Within the single-layer tool (HSE06, on r2SCAN+rVV10's structure), BiSiSe<sub>3</sub> [R-3] is found to have a band gap of a free layer in HSE06 of 2.12 eV.